{"compound": "orthorhombic SnSi3", "space_group": "Pmma", "method": "optB86b-vdW", "calculated bandgap [eV]": 0.00}